methyl-functionalized amorphous SiO2 (model of SiOCH) with 2.8 Si-CH3/nm² and 1.4 OH/nm², MoCl5 adsorbed on a full inhibitor layer of bis(dimethylamino)dimethylsilane (bound by SiMe2(NMe2)2 + H* → SiC4H12N* + C2H7N; 0.7 per nm²), 1.45 nm² cell, gas at 10 Pa by transition-state theory on rev-vdW-DF2//r2SCAN+rVV10 (remark: not checked against measurements; one patch of a glass that a learned potential made; the adsorbed precursor is ionized, so this holds only at about one per cell; the slab may have a lower form; with estimated vibrations) → base-10 logarithm of the equilibrium fractional coverage of the intact adsorbate at 400 °C, without reactions -7.9